Calculated properties

When Ge on N's site in wurtzite AlN [P63mc] (charge +1, spin 1, about Cs symmetry) is calculated with PBEsol on HSE06 geometries, the spin population summed over all Al atoms is 0.47 electrons, the spin population summed over all Ge atoms is 0.86 electrons and the spin population summed over all N atoms is 0.67 electrons. We ran PBEsol on HSE06 geometries on a substitutional N impurity at the O site paired with a substitutional Al impurity at the Ga site in indium gallium zinc oxide (InGaZnO₄) [P2/m, No. 10] (row-ordered Ga/Zn, q = +2, S = 1/2, O site coordinated by 2 Ga and 2 Zn (mean distance 1.99 Å), approximately Cs symmetry) and found that its spin population summed over all Al atoms is 0.00 electrons, its spin population summed over all Ga atoms is 0.00 electrons, its spin population summed over all In atoms is 0.00 electrons, its spin population summed over all N atoms is 0.46 electrons, its spin population summed over all O atoms is 0.45 electrons and its spin population summed over all Zn atoms is 0.10 electrons. We ran r2SCAN on HSE06 geometries on Al on Si's site in HfSiO4 [I41/amd] (charge 0, spin 1/2, about Cs symmetry) (remark: a lower, rearranged state exists) and found that its spin population summed over all Al atoms is -0.01 electrons, its spin population summed over all Hf atoms is -0.03 electrons, its spin population summed over all O atoms is 1.04 electrons and its spin population summed over all Si atoms is -0.01 electrons. When a substitutional N impurity at the O site paired with a substitutional Al impurity at the Si site in low quartz (SiO₂) (+1 charge state, S = 1/2, symmetry close to C1) is calculated with DD-PBE0 on HSE06 geometries, the spin population summed over all Al atoms is 0.00 electrons, the spin population summed over all N atoms is 0.70 electrons, the spin population summed over all O atoms is 0.29 electrons and the spin population summed over all Si atoms is 0.01 electrons. When a substitutional N impurity at the O site paired with a substitutional Al impurity at the Hf site in monoclinic HfO₂ (charge state +1, total spin 1/2, O site with CN = 3 (avg. O–Hf 2.08 Å), point group ≈ C1) is calculated with PBEsol on HSE06 geometries (remark: this charge is never the stable one), the spin population summed over all Al atoms is 0.00 electrons, the spin population summed over all Hf atoms is 0.01 electrons, the spin population summed over all N atoms is 0.68 electrons and the spin population summed over all O atoms is 0.30 electrons. We ran r2SCAN on HSE06 geometries on an Al interstitial in α-Al₂O₃ (+2 charge state, S = 1/2, symmetry close to C3) (remark: this charge is never the stable one) and found that its spin population summed over all Al atoms is 0.57 electrons and its spin population summed over all O atoms is 0.43 electrons. We ran PBEsol on HSE06 geometries on Al on Si's site next to a vacancy of C in 4H-SiC [P63mc] (4H polytype, charge 0, spin 1/2, on the hexagonal site of C and the quasi-cubic site of Si, about Cs symmetry) and found that its spin population summed over all Al atoms is 0.03 electrons, its spin population summed over all C atoms is 0.28 electrons and its spin population summed over all Si atoms is 0.69 electrons. We ran PBEsol on HSE06 geometries on Al on Zr's site in monoclinic ZrO2 [P21/c] (charge 0, spin 1/2, about C1 symmetry) (remark: a lower, rearranged state exists) and found that its spin population summed over all Al atoms is -0.01 electrons, its spin population summed over all O atoms is 1.04 electrons and its spin population summed over all Zr atoms is -0.03 electrons. When In on a lattice site paired with Al on a lattice site in Si (defect charge -1, electron spin 1/2, point symmetry close to C_3v) is calculated with DD-PBE0 on HSE06 geometries, the spin population summed over all Al atoms is 0.26 electrons, the spin population summed over all In atoms is 0.23 electrons and the spin population summed over all Si atoms is 0.51 electrons. We ran PBEsol on HSE06 geometries on a substitutional Al impurity at the In site in bixbyite In₂O₃ (charge state +1, total spin 1/2, In site with CN = 6 (avg. In–O 2.19 Å), point group ≈ C2) and found that its spin population summed over all Al atoms is -0.01 electrons, its spin population summed over all In atoms is 0.00 electrons and its spin population summed over all O atoms is 1.01 electrons. When a vacant O site paired with a substitutional Al impurity at the Hf site in hafnium zirconium oxide (HfZrO₄) [Pc, No. 7] (ferroelectric orthorhombic phase with alternating (001) planes of Hf and Zr, q = +2, S = 1/2, at the O site neighboring 2 Hf and 2 Zr at 2.19 Å on average, near-C1 symmetry) is calculated with PBEsol on HSE06 geometries, the spin population summed over all Al atoms is -0.01 electrons, the spin population summed over all Hf atoms is 0.00 electrons, the spin population summed over all O atoms is 1.02 electrons and the spin population summed over all Zr atoms is -0.01 electrons.